## WAl₂Sr₃O₉ (P-3m1, no. 164), electrons in the conduction band
HSE06 + spin-orbit coupling results
300 K Seebeck coefficient when doped to 1e+18 carriers per cubic centimeter: -535 μV/K
300 K Seebeck coefficient when doped to 1e+19 carriers per cubic centimeter: -340 μV/K
300 K Seebeck coefficient when doped to 1e+20 carriers per cubic centimeter: -177 μV/K
300 K Seebeck coefficient when doped to 1e+21 carriers per cubic centimeter: -119 μV/K

## TaScBa₂S₆ (P2₁/c, no. 14), free holes
HSE06 + spin-orbit coupling results
300 K Seebeck coefficient when doped to 1e+18 carriers per cubic centimeter: 587 μV/K
300 K Seebeck coefficient when doped to 1e+19 carriers per cubic centimeter: 398 μV/K
300 K Seebeck coefficient when doped to 1e+20 carriers per cubic centimeter: 241 μV/K
300 K Seebeck coefficient when doped to 1e+21 carriers per cubic centimeter: 102 μV/K